{"formula": "perovskite BaTiO3/BaSnO3 (110) superlattice", "case": "3/1 cation-layer stacking, stress-free", "xc": "HSE06 on r2SCAN+rVV10 geometries", "remark": "not checked against measurements", "relative energy ΔE referenced to 0.75 perovskite BaTiO3 and 0.25 perovskite BaSnO3 [meV per formula unit]": 0.8}